DFT results

polar o-phase (Pca21) ZrO$_2$ containing uncompensated O vacancies at a site concentration of 6.25%, relaxed lattice, Zr$_{32}$O$_{60}$ simulation cell; HSE06 hybrid DFT (remark: not checked against measurements); bulk modulus (Voigt–Reuss–Hill average): 194 GPa; polycrystalline shear modulus in the Hill approximation: 104 GPa